Crystal	Symmetry	Functional	Result
Eu11Zn6Sb12	C2/m	r²SCAN+rVV10	Eu-site μ_spin magnitude (incl. SOC) 6.81 μB; total spin magnetic moment with spin-orbit coupling 76.60 μB per formula unit
BiCa2CrO6	Cmc21	r²SCAN+U	Cr-site μ_spin magnitude (incl. SOC) 0.80 μB; total spin magnetic moment with spin-orbit coupling 1.00 μB per formula unit
Ba2O6RuSn	Fm-3m	r²SCAN	Ru-site μ_spin magnitude (incl. SOC) 1.10 μB
NaUVO5	C2/c	r²SCAN+U	U-site μ_spin magnitude (incl. SOC) 0.93 μB; V-site μ_spin magnitude (incl. SOC) 0.66 μB; total spin magnetic moment with spin-orbit coupling 1.93 μB per formula unit
BaCuPuTe4	P21/m	r²SCAN+rVV10	Pu-site μ_spin magnitude (incl. SOC) 4.66 μB
HfTaV4	F-43m	r²SCAN	V-site μ_spin magnitude (incl. SOC) 0.26 μB; total spin magnetic moment with spin-orbit coupling 1.55 μB per formula unit
AgAuF7	Pnma	r²SCAN	Ag-site μ_spin magnitude (incl. SOC) 0.43 μB
Cs2PaSe6U	Fm-3m	r²SCAN+rVV10	U-site μ_spin magnitude (incl. SOC) 1.17 μB
Br6CuI2Tl	P-1	r²SCAN+rVV10	Cu-site μ_spin magnitude (incl. SOC) 0.37 μB
Au2Pd3V	C2/m	r²SCAN	V-site μ_spin magnitude (incl. SOC) 1.86 μB
CoPt6V	P4/mmm	r²SCAN	V-site μ_spin magnitude (incl. SOC) 1.35 μB; Co-site μ_spin magnitude (incl. SOC) 2.28 μB
Au5Cu4Fe	P4/mmm	r²SCAN	Fe-site μ_spin magnitude (incl. SOC) 3.26 μB
CeO10Pu4	I4/mmm	r²SCAN	Pu-site μ_spin magnitude (incl. SOC) 3.42 μB
Cl6SrTl2V	R-3	r²SCAN+U+rVV10	V-site μ_spin magnitude (incl. SOC) 2.48 μB
Ir2NiO6	P42/mnm	r²SCAN+U	Ni-site μ_spin magnitude (incl. SOC) 1.61 μB; total spin magnetic moment with spin-orbit coupling 1.89 μB per formula unit
AmFS	P4/nmm	r²SCAN	Am-site μ_spin magnitude (incl. SOC) 5.49 μB; S-site μ_spin magnitude (incl. SOC) 0.14 μB; total spin magnetic moment with spin-orbit coupling 5.84 μB per formula unit